DFT results

* hydroxyl-covered (0001) face of alpha-Al$_2$O$_3$ bearing 15.3 bridged OH groups per square nanometre, Al atom (bonded to C and 2 Cl, and to O of the surface) of intact adsorbed AlMeCl2, coverage 0.73 per nm²: r2SCAN ΔSCF on r2SCAN+rVV10 geometries (remark: not checked against measurements) core-level Al 2p3/2 binding-energy shift (relative to Al bonded to C and 2 Cl in gaseous AlMeCl2) -2.85 eV, initial-state part of the Al 2p3/2 shift (relative to Al bonded to C and 2 Cl in gaseous AlMeCl2) -1.83 eV, final-state (screening) part of the Al 2p3/2 shift (relative to Al bonded to C and 2 Cl in gaseous AlMeCl2) -1.02 eV